AlIn3Sb2Bi2 in Fmm2, no. 42 was studied in DFT (LDA) (remark: doubtful: it includes the strain energy of another functional's geometry), where its energy of mixing from In2SbBi and Al2SbBi in the P-4m2 structure equals 2.741 meV/atom.